[HSE12s] Cu1 Ru1 Ta1 (I4mm, no. 107), platinum at the ruthenium position (Pt_Ru), substituted fraction x = 1/9: density of states within about 0.4 eV of the Fermi level = 0.321 states/eV per atom
[WC] Cu1 Nb2 Si2 (Immm, no. 71), (100) surface, slab thickness = 5.5 Å: computed band gap = 0.00 eV